{"compound": "bare α-Al2O3(0001)", "system": "W atom (bonded to 4 N, and to 2 O of the surface) of intact adsorbed W(NtBu)2(NMe2)2, coverage 0.73 per nm²", "method": "r2SCAN ΔSCF on r2SCAN+rVV10 geometries", "remark": "not checked against measurements; less sure, as electrons probably drifted into a level that the hole pulls down; less sure for a transition metal in a compound", "core-level W 4f7/2 binding-energy shift (relative to W bonded to 4 N in gaseous W(NtBu)2(NMe2)2) [eV]": 1.65, "final-state (screening) part of the W 4f7/2 shift (relative to W bonded to 4 N in gaseous W(NtBu)2(NMe2)2) [eV]": -1.07}
{"compound": "monoclinic indium gallium zinc oxide (InGaZnO4)", "space_group": "P2/m, monoclinic", "system": "nearest-neighbor Hf_In–O_i pair, Ga and Zn ordered in rows, charge 0, spin 1/2, on the In site with 6 O at a mean 2.19 Å, about Cs symmetry, nucleus: In with 6 O at 2.08 to 2.31 Å, 2.08 Å from the atom with the most spin, mean of 2 alike", "method": "DD-PBE0 on HSE06 geometries", "remark": "this charge is never the stable one; the isotropic part lacks core polarization", "¹¹⁵In isotropic hyperfine constant [MHz]": -92.3, "¹¹⁵In anisotropic HF coupling A_aniso (A∥ = A_iso + 2A_aniso) [MHz]": -1.28}
{"compound": "gas-phase proton-transfer reaction AlCl3 + CH3OH → Al(CH3O)Cl2 + HCl", "method": "collision-limit rate theory on CCSD(T)//ωB97X-D3(BJ)", "remark": "the same calculation in ωB97M-V missed its lab check on rates; no saddle was found, and the real rate may be far lower; the pair may be trapped as a complex", "log10 of an upper limit on the rate constant (cm³ molecule⁻¹ s⁻¹) at 100 °C in the high-pressure limit": -11.4, "log10 of an upper limit on the rate constant (cm³ molecule⁻¹ s⁻¹) at 200 °C in the high-pressure limit": -11.0, "log10 of an upper limit on the rate constant (cm³ molecule⁻¹ s⁻¹) at 300 °C in the high-pressure limit": -10.7, "log10 of an upper limit on the rate constant (cm³ molecule⁻¹ s⁻¹) at 400 °C in the high-pressure limit": -10.5}
{"compound": "second transition state in the aqueous cleavage of the Si-O bond of Si(OH)F2-OSiH3 (a cluster model of SiO2) by water (helped by F⁻)", "system": "3 further explicit waters, etchant at 1 mol/L, associative path; at this point: Si-O breaks and H transfer", "method": "ωB97M-V/SMD//B3LYP-D4", "Si(central)–O(leaving) Wiberg index": 0.24, "IAO partial charge of the central Si [e]": 1.99, "IAO-derived partial atomic charge on the O being displaced [e]": -0.89}
{"compound": "amorphous SiO2 with 4.1 OH per nm²", "system": "band of the bend of OH bonded to Si (mixed with the Si-O stretch of OH bonded to Si; the 3rd highest in wavenumber of 4 such; 2 modes per cell), 1.5 nm² cell", "method": "PBEsol", "remark": "not checked against measurements; one small patch, and a learned potential made the glass", "infrared intensity per cell for polarization perpendicular to the surface [km/mol]": 200}
{"compound": "Mo(110) with 14.3 F atoms per nm² coadsorbed with a pre-existing (2×1) half monolayer of O in three-fold hollow sites", "system": "1.12 nm² supercell", "method": "r2SCAN+rVV10", "remark": "a rebuilt layer, which a real surface needn't reach", "mean q_Bader(Mo) before modification, lifted surface Mo bonded to 3 added F atoms [e]": 0.62, "⟨q_Bader⟩ after modification, lifted surface Mo bonded to 3 added F [e]": 1.42, "Mo–Mo distance prior to modification, averaged over the intact back bonds of a lifted surface Mo that ends up bound to 3 added F [angstrom]": 2.766, "final (post-modification) average length of the surviving Mo–Mo back bonds of a lifted surface Mo that has gained 3 F from the added atoms [angstrom]": 2.665}
{"compound": "hexagonal lanthanum(III) oxide", "system": "H_i, M_tot = 0 μ_B at q = +1, M_tot = 1 μ_B at q = 0", "method": "HSE06", "remark": "one charge is never the lowest (negative U); the host also self-traps holes; such energies were too low in their lab check", "vertical emission energy for radiative hole capture at charge state 0 [eV]": 3.77}
{"compound": "cubic rhodium aluminide (RhAl)", "space_group": "Pm-3m, cubic", "system": "Al_Rh", "method": "r2SCAN + dilute-defect thermodynamics", "remark": "not checked against measurements", "low-temperature effective formation energy at exact stoichiometry [eV]": 3.05}
{"compound": "organosilicate glass (SiCOH) with one methyl group to each Si (modelled as Si22C22O33H66)", "system": "reaction Si-CH3 + H2O → Si-OH + CH4 of one molecule with one Si-CH3 bond, at one 1.84 Å bond picked as typical, with the attacked Si bonded to 3 O and 1 C, and the leaving C to 3 H and 1 Si at angles of 109°, 112° and 112° to the bond", "method": "r2SCAN on r2SCAN+rVV10 geometries", "remark": "barely checked against measurements; the glass is a bond-switching model; probably about 0.2 eV too low, to judge by coupled cluster on molecules", "E(TS) − E(free molecule) − E(empty glass) [eV]": 1.91, "activation barrier ΔE‡ referenced to the molecule's most stable precursor state at the bond [eV]": 2.05}
{"compound": "Cr single atom on defective free-standing 1H-WS2 monolayer with one missing W atom", "system": "at its landing site", "method": "r2SCAN+rVV10", "remark": "this method missed its lab check", "out-of-plane distance from the center plane of the sheet [angstrom]": 0.00}
{"compound": "the reaction Ru(C6H6)(chd)* → Ru(cyclo[CH2CHCHCHCHCH])(C6H6)* + H* on Ru(0001) precovered with 10.1 H per nm²", "system": "1.59 nm² cell, chd: 1,3-cyclohexadiene", "method": "harmonic transition-state theory on r2SCAN+rVV10//rev-vdW-DF2", "remark": "the same calculation in rev-vdW-DF2 missed its lab check on clean surfaces' barriers; the search may have missed a lower arrangement of the layer; any barrier to entering the layer is left out; may be too fast, as any rise to the separated fragments isn't counted", "common logarithm of the reaction probability per surface collision from the gas phase at 300 °C, layer blocking not included": -0.1}
{"compound": "hydroxylated wurtzite ZnO(0001) (5.6 bridging OH/nm²)", "system": "O atom (in ClMoO2; bonded to Mo, and to Zn of the surface) of the adsorbed product of the step O-H* + MoO2Cl2 → O-MoO2Cl* + HCl, coverage = 0.92/nm2", "method": "r2SCAN ΔSCF on r2SCAN+rVV10 geometries", "remark": "its lab check passed, but had no case like this; the slab has an unscreened polarization field; the slab's own field lowers the top's lines by roughly 0.2 eV against the substrate's; the product may have lower forms; less sure, as electrons probably drifted into a level that the hole pulls down", "O 1s XPS binding energy referred to the vacuum level of the surface before adsorption and calibrated to a single measured peak [eV]": 533.61, "O 1s binding energy shift relative to the substrate peak [eV]": 0.33}
{"compound": "clean Si(100)-p(2×2) with buckled dimers", "system": "surface Si atom (bonded to 3 Si, and to S of the adsorbate; 0.4 Å below the adsorbate-free surface's top heavy atom; one of 2 alike) beside intact adsorbed SF4, coverage = 0.85/nm2", "method": "r2SCAN+rVV10", "remark": "at best metastable, as a reacted form is lower", "smallest bond length d(Si–Si) [angstrom]": 2.35, "max. Si-Si bond distance [angstrom]": 2.38, "bond length between surface Si and adsorbate S [angstrom]": 2.36}
{"compound": "In-P bond-breaking step in wet etching of InP (modeled by the InCl2(H2O)-PH2 cluster) by liquid water", "system": "microsolvated by 3 additional waters, hydrolysis in pure water", "method": "LC-ωPBE-D3(BJ)/SMD//B3LYP-D4", "remark": "this method missed its lab check; the change with temperature is unreliable; the metal has fewer neighbors than in many solids, so may react far more easily than its film; the metal may hold too few waters; ωB97M-V's barriers on metals are below measured ones", "lg(k/s⁻¹) per bond from Eyring theory in pure H2O at 80 °C": 1.7, "lg(k/s⁻¹) per bond from Eyring theory in pure H2O at 160 °C": 2.1}
{"compound": "isolated slab with 6 metal-atom layers built from bulk ferroelectric Pca21 HfO2 in the (100) orientation", "system": "top and bottom surfaces each with 4 adsorbed H2O per 25 Å² cell, polar direction c", "method": "LDA on r2SCAN+rVV10 geometries", "remark": "not checked against measurements; some molecules are loosely bound and turn easily; sensitive to the arrangement of H", "abs. face-to-face vacuum-level offset [eV]": 0.01}
{"compound": "gas-phase dissociative electron attachment e⁻ + ZrMeCl2 → ZrCl2⁻ + CH3", "method": "r2SCAN-D4//ωB97X-D3(BJ)", "remark": "not checked against measurements", "thermochemical threshold Eth(0 K) [eV]": 1.65}